{"compound": "La4PtAg2In", "space_group": "R-3m, rhombohedral", "method": "r2SCAN", "average Bader volume per La atom [Å^3]": 24.0, "average Bader volume per Pt atom [Å^3]": 33.0, "average Bader volume per Ag atom [Å^3]": 28.9, "average Bader volume per In atom [Å^3]": 33.1}
{"compound": "V3Ru3Pt2", "space_group": "Pmmm, orthorhombic", "method": "r2SCAN", "average Bader volume per V atom [Å^3]": 9.5, "average Bader volume per Ru atom [Å^3]": 15.2, "average Bader volume per Pt atom [Å^3]": 18.4}
{"compound": "Sc3Co7Ni2", "space_group": "R-3m, rhombohedral", "method": "r2SCAN", "average Bader volume per Sc atom [Å^3]": 10.6, "average Bader volume per Co atom [Å^3]": 14.2, "average Bader volume per Ni atom [Å^3]": 13.3}
{"compound": "Pd2IrSe2", "space_group": "Ibam, orthorhombic", "method": "r2SCAN", "average Bader volume per Pd atom [Å^3]": 16.7, "average Bader volume per Ir atom [Å^3]": 16.6, "average Bader volume per Se atom [Å^3]": 18.1}
{"compound": "Fe2NiGa", "space_group": "I4/mmm, tetragonal", "method": "r2SCAN", "average Bader volume per Fe atom [Å^3]": 11.4, "average Bader volume per Ni atom [Å^3]": 12.3, "average Bader volume per Ga atom [Å^3]": 12.5}
{"compound": "Na3TbEr2S6", "space_group": "C2/m, monoclinic", "method": "r2SCAN", "average Bader volume per Na atom [Å^3]": 9.3, "average Bader volume per Tb atom [Å^3]": 15.9, "average Bader volume per Er atom [Å^3]": 14.7, "average Bader volume per S atom [Å^3]": 32.5}
{"compound": "Ca3Th2HfP6", "space_group": "C2/m, monoclinic", "method": "r2SCAN", "average Bader volume per Ca atom [Å^3]": 13.9, "average Bader volume per Th atom [Å^3]": 21.6, "average Bader volume per Hf atom [Å^3]": 14.2, "average Bader volume per P atom [Å^3]": 31.8}
{"compound": "NbNiAs2", "space_group": "Pnma, orthorhombic", "method": "r2SCAN", "average Bader volume per Nb atom [Å^3]": 13.7, "average Bader volume per Ni atom [Å^3]": 11.6, "average Bader volume per As atom [Å^3]": 18.2}
{"compound": "W2Ru5ZnB2", "space_group": "P4/mbm, tetragonal", "method": "r2SCAN", "average Bader volume per W atom [Å^3]": 14.0, "average Bader volume per Ru atom [Å^3]": 14.4, "average Bader volume per Zn atom [Å^3]": 10.4, "average Bader volume per B atom [Å^3]": 6.4}
{"compound": "nickel monogermanide", "space_group": "P4/nmm, tetragonal", "method": "r2SCAN", "average Bader volume per Ni atom [Å^3]": 11.8, "average Bader volume per Ge atom [Å^3]": 14.1}
{"compound": "W2FeNi6", "space_group": "C2/m", "method": "r2SCAN", "average Bader volume per W atom [Å^3]": 13.7, "average Bader volume per Fe atom [Å^3]": 10.5, "average Bader volume per Ni atom [Å^3]": 11.2}
{"compound": "BaSn6Bi2", "space_group": "C2/m, monoclinic", "method": "r2SCAN+rVV10", "average Bader volume per Ba atom [Å^3]": 27.9, "average Bader volume per Sn atom [Å^3]": 30.5, "average Bader volume per Bi atom [Å^3]": 35.9}
{"compound": "gray elemental selenium", "method": "r2SCAN+rVV10", "average Bader volume per Se atom [Å^3]": 26.9}
{"compound": "PrRhZn", "space_group": "Pnma", "method": "r2SCAN", "average Bader volume per Pr atom [Å^3]": 20.3, "average Bader volume per Rh atom [Å^3]": 23.8, "average Bader volume per Zn atom [Å^3]": 16.6}
{"compound": "Ba6Rh2P", "space_group": "C2/m", "method": "r2SCAN+rVV10", "average Bader volume per Ba atom [Å^3]": 32.5, "average Bader volume per Rh atom [Å^3]": 44.3, "average Bader volume per P atom [Å^3]": 41.2}
{"compound": "CsHgAuSe2", "space_group": "Cmme, orthorhombic", "method": "r2SCAN+rVV10", "average Bader volume per Cs atom [Å^3]": 37.9, "average Bader volume per Hg atom [Å^3]": 24.1, "average Bader volume per Au atom [Å^3]": 28.1, "average Bader volume per Se atom [Å^3]": 31.4}
{"compound": "C12H22Se2Si2", "space_group": "P-1, triclinic", "method": "r2SCAN+rVV10", "average Bader volume per Si atom [Å^3]": 5.2, "average Bader volume per C atom [Å^3]": 12.7, "average Bader volume per H atom [Å^3]": 7.0, "average Bader volume per Se atom [Å^3]": 37.2}
{"compound": "CsGeIBr2", "space_group": "P4/mmm", "method": "r2SCAN+rVV10", "average Bader volume per Cs atom [Å^3]": 39.7, "average Bader volume per Ge atom [Å^3]": 17.5, "average Bader volume per I atom [Å^3]": 45.3, "average Bader volume per Br atom [Å^3]": 37.9}
{"compound": "Cu2ZnSiTe2Se2", "space_group": "C2", "method": "r2SCAN", "average Bader volume per Cu atom [Å^3]": 15.9, "average Bader volume per Zn atom [Å^3]": 16.1, "average Bader volume per Si atom [Å^3]": 13.6, "average Bader volume per Te atom [Å^3]": 35.0, "average Bader volume per Se atom [Å^3]": 29.3}
{"compound": "YNi8Si3", "space_group": "C2/c, monoclinic", "method": "r2SCAN", "average Bader volume per Y atom [Å^3]": 13.8, "average Bader volume per Ni atom [Å^3]": 11.8, "average Bader volume per Si atom [Å^3]": 11.8}
{"compound": "SrScIn2", "space_group": "P4/mmm, tetragonal", "method": "r2SCAN", "average Bader volume per Sc atom [Å^3]": 16.5, "average Bader volume per Sr atom [Å^3]": 19.1, "average Bader volume per In atom [Å^3]": 36.5}
{"compound": "La3SbO3", "space_group": "C2/m, monoclinic", "method": "r2SCAN", "average Bader volume per La atom [Å^3]": 21.2, "average Bader volume per Sb atom [Å^3]": 44.0, "average Bader volume per O atom [Å^3]": 16.0}
{"compound": "ScRuPdGa", "space_group": "F-43m, cubic", "method": "r2SCAN", "average Bader volume per Sc atom [Å^3]": 9.5, "average Bader volume per Ru atom [Å^3]": 19.2, "average Bader volume per Pd atom [Å^3]": 18.5, "average Bader volume per Ga atom [Å^3]": 13.3}
{"compound": "FeV2Se5", "space_group": "Cmcm, orthorhombic", "method": "r2SCAN+rVV10", "average Bader volume per Fe atom [Å^3]": 11.7, "average Bader volume per V atom [Å^3]": 9.9, "average Bader volume per Se atom [Å^3]": 27.4}